DFT results

Formula; Case; Method; Remark; Energy change from the start of the path to s = 0.4 Å [meV per 4-atom cell]; Energy change from the start of the path to s = 0.84 Å [meV per 4-atom cell]; Energy change from the start of the path to s = 1.26 Å [meV per 4-atom cell]; Energy change from the start of the path to s = 1.66 Å [meV per 4-atom cell]; Energy change from the start of the path to s = 1.93 Å [meV per 4-atom cell]; Energy change from the start of the path to s = 2.3 Å [meV per 4-atom cell]
Janus monolayer of SnS-type Ge2STe with the GeS half above and the GeTe half below; polarization flipped uniformly across the cell, lattice held fixed, s = path length covering all atoms; r2SCAN+rVV10; "not checked against measurements; the gap closes away from the polar form, so it's sensitive to the k-mesh"; 205.4; 288.0; 259.1; 101.7; 211.6; 299.8